LDA predicts that the (100) surface of LaIrSbO (P4/nmm) (8.4 Å film) has a DOS near E_F (about ±0.2 eV) of 0.243 states/eV per atom.